Computed values

At the r²SCAN level, the (221) surface of Fe3Pd5 (Cmmm) shows a surface energy per unit area of 1.6 J/m². According to r²SCAN, the (112) surface of ScTi2O5 (C2/c) has a surface energy per unit area of 1.3 J/m². At the r²SCAN+rVV10 level, a (100) slab of cubic Sr2AlSbO6 (Fm-3m) shows a surface energy per unit area of 1.6 J/m². At the r²SCAN+rVV10 level, a (011) slab of orthorhombic Ti3ZnN (Cmcm) shows a surface energy per unit area of 2.4 J/m². According to r²SCAN, a (041) slab of orthorhombic CaTi2O5 (Cmcm) has a surface energy per unit area of 1.0 J/m². According to GGA-PBEsol, a (010) slab of orthorhombic Pr2Rh2Cu (Cmce) has a surface energy per unit area of 1.4 J/m². At the r²SCAN level, a (11-20) slab of hexagonal SrRh6Si4 (P-6m2) shows a surface energy per unit area of 2.0 J/m². According to r²SCAN, a (211) slab of tetragonal Nb4Co4Si7 (I4/mmm) (non-spin-polarized) has a surface energy per unit area of 2.4 J/m². At the r²SCAN level, the (10-2) surface of MgInF5 (C2/c) shows a surface energy per unit area of 0.2 J/m². According to r²SCAN+rVV10, a (021) slab of monoclinic LaMoO4 (C2/c) has a surface energy per unit area of 1.0 J/m². At the r²SCAN level, a (001) slab of orthorhombic WMo2 (Fmmm) shows a surface energy per unit area of 3.1 J/m². At the r²SCAN level, a (010) slab of monoclinic Cs3BAs2 (C2/c) shows a surface energy per unit area of 0.2 J/m². At the r²SCAN level, a (0001) slab of trigonal CaRu2O6 (P-31m) shows a surface energy per unit area of 0.9 J/m². At the r²SCAN level, a (11-1) slab of monoclinic Ag2B2Te3Se (C2) shows a surface energy per unit area of 0.2 J/m². According to r²SCAN+rVV10, the (100) surface of YAgTe2 (P-421m) has a surface energy per unit area of 0.6 J/m². According to r²SCAN, a (121) slab of orthorhombic LiTlPbO4 (Imma) has a surface energy per unit area of 0.8 J/m². At the r²SCAN level, a (11-20) slab of rhombohedral Hf2Te3 (R-3) shows a surface energy per unit area of 0.6 J/m². According to r²SCAN+rVV10, a (10-1) slab of monoclinic SrBi4S7 (Cm) has a surface energy per unit area of 0.5 J/m². According to GGA-PBEsol, the (110) surface of half-Heusler MgPdSb (F-43m) has a surface energy per unit area of 1.0 J/m². According to r²SCAN, the (530) surface of Mg2Cd3Se5 (Cmc21) has a surface energy per unit area of 0.4 J/m². According to r²SCAN, the (11-1) surface of Fe5C2 (C2/c) has a surface energy per unit area of 2.1 J/m². According to r²SCAN+rVV10, a (101) slab of monoclinic CaSc2Te4 (C2/m) has a surface energy per unit area of 0.5 J/m². According to r²SCAN, a (170) slab of orthorhombic Zr2CuGe4 (Cmcm) has a surface energy per unit area of 1.4 J/m². At the r²SCAN+U level, a (210) slab of spinel HgCr2O4 shows a surface energy per unit area of 1.5 J/m².